* WSeTe (P63mc), sheet, 3 layers: DFT (LDA) (remark: doubtful) work function 3.59 eV
* InPN2 (P3m1, #156), ultrathin sheet, 1-layer: DFT (LDA) (remark: doubtful) work function 4.50 eV
* (110)-oriented NiRuGe2 surface (P4/mmm, #123), film thickness 6.4 Å: DFT-PBEsol work function 4.66 eV
* (11-20)-oriented WTaN2 surface (P3m1, #156), film thickness 9.0 Å: DFT-PBEsol work function 4.23 eV
* (110)-oriented NiCoBeGe surface (F-43m, #216), film thickness 7.7 Å: DFT-PBE work function 4.87 eV
* (10-11)-oriented Ti3O2 surface (R-3c, #167), film thickness 6.3 Å: DFT-r2SCAN work function 2.91 eV
* (110)-oriented Ru2VTa surface (P4/mmm, #123), film thickness 6.2 Å: DFT-PBEsol work function 4.77 eV
* GeSSe (P3m1, #156), ultrathin sheet, number of layers: 2: RPBE+D3 (remark: doubtful) work function 5.42 eV